Compound  Symmetry  Functional  Result
Ba2SrMoO6  P2_1/c, No. 14  r2SCAN meta-GGA  elastic stiffness constant C11 170 GPa; elastic stiffness constant C12 107 GPa; elastic stiffness constant C13 83.3 GPa; elastic stiffness constant C22 161 GPa; elastic stiffness constant C23 54.9 GPa; elastic stiffness constant C33 189 GPa
Ca2TaWO6  P2_1/c, No. 14  r2SCAN+U  K/μ 2.11; longitudinal wave velocity 6.28 km/s; transverse wave speed cT 3.39 km/s; vm 3.78 km/s; ΘD 488 K; κL,min 1.4 W m⁻¹ K⁻¹